Calculated properties

According to r²SCAN, Pb2Cd2Se3Te (P3m1) (using the Cd2Hg2Se3Te cell parameters) has a theoretical band gap of 0.85 eV.

At the GW (G₀W₀@r2SCAN) level, Cr2HgO4 (I41/amd) (biaxially strained by -2% in the (100) plane) shows a theoretical band gap of 1.69 eV.

According to HSE06, GaIn3Zn2Mg12 (P-6) (biaxially strained by +3% in the (10-10) plane) has a theoretical band gap of 0.00 eV.

According to HSE06, NiV (P4/mmm) has a theoretical band gap of 0.00 eV.

At the HSE06 level, Co3MoSi4 (R3) shows a theoretical band gap of 0.00 eV.

At the rVV10 level, In3Ga5N7As (P3m1) shows a theoretical band gap of 0.00 eV.

According to r²SCAN, IrLa4O7 (C2/m) (-3% [010] uniaxial strain) has a theoretical band gap of 0.00 eV.

According to PBEsol+SOC, α-O (C2/m) (uniaxial [010] strain of +2%, laterally clamped) (remark: doubtful: a control may not isolate what it is meant to, or may not be quite as described) has a theoretical band gap of 1.52 eV.

According to HSE06, BiInCs2Br6 (Fm-3m) (+2% (001) biaxial strain, out-of-plane dimension fixed) has a theoretical band gap of 1.63 eV.

According to HSE06+D3, C13H12N2O2 (P-1) (+2.4% biaxial strain in the (001) plane) has a theoretical band gap of 3.61 eV.

At the HSE06+D3(BJ) level, C5H3ClN2O2 (P1) (at 2 GPa) shows a theoretical band gap of 3.47 eV.

At the r²SCAN level, MnAl2Ge (Cmcm) (+3% biaxial strain in the (010) plane, other dimensions held) shows a theoretical band gap of 0.00 eV.

According to LDA, Hg4Au (I4/m) has a theoretical band gap of 0.00 eV.

At the rev-vdW-DF2 level, GaIn5N3As3 (P3m1) (at 20 GPa) shows a theoretical band gap of 0.00 eV.

At the SCAN+rVV10 level, ordered Hf2In0.5Ga0.5 (Cmmm) (-1.2% [010] uniaxial strain) shows a theoretical band gap of 0.00 eV.

According to r²SCAN, Ni4Ti3Ge2Si2 (Immm) has a theoretical band gap of 0.00 eV.

At the rVV10 level, C5H5NO3S (P21/c) (at 6 GPa) shows a theoretical band gap of 2.68 eV.

At the r²SCAN level, GaMo4GeC2 (P-6m2) shows a theoretical band gap of 0.00 eV.

At the r2SCAN-L level, InFe2Se2 (I4/mmm) shows a theoretical band gap of 0.00 eV.

At the HSE06 level, AlGa2As3 (F222) shows a theoretical band gap of 0.00 eV.

At the r²SCAN level, YSc3Ru6Ni2 (R3m) shows a theoretical band gap of 0.00 eV.

According to HSE06, Sn2Te3 (P1) (biaxially strained by +0.5% in the (001) plane) has a theoretical band gap of 0.65 eV.

According to PBEsol, NiPdRb2H6 (P-3m1) has a theoretical band gap of 0.00 eV.

At the QSGW level, ZnTe (P6422) (biaxially strained by -2.4% in the (11-20) plane) shows a theoretical band gap of 1.70 eV. Experiment gives unstrained ZnTe (zincblende, F-43m) a band gap of 2.3 eV.

At the r2SCAN50 level, In3Al2P2Sb3 (R3m) (+2.4% uniaxial strain along [1-100]) shows a theoretical band gap of 2.15 eV.

At the MN15-L level, AlBNP (C2/m) shows a theoretical band gap of 1.68 eV.

At the HSE06 level, HgSiS (P3m1) shows a theoretical band gap of 0.68 eV.

According to revTPSS, C2F4 (P21/c) has a theoretical band gap of 5.29 eV.

At the GW (G₀W₀@PBEsol) level, TaSrNO2 (Ima2) (-4.5% (001) biaxial strain, out-of-plane dimension fixed) shows a theoretical band gap of 1.92 eV. Measurements on unstrained TaSrNO2 (perovskite, I4/mcm) find an optical gap of 2.1 eV (powder, from absorption onset wavelength, diffuse reflectance).

According to DSH, Ca5P8 (C2/m) (+2% (001) biaxial strain, out-of-plane dimension fixed) has a theoretical band gap of 2.06 eV.

At the HISS level, Al4Co5Si (P4/mmm) shows a theoretical band gap of 0.00 eV.

At the HSE06 level, Cd3S2Te (Cm) (biaxially strained by +1.5% in the (001) plane) shows a theoretical band gap of 1.40 eV.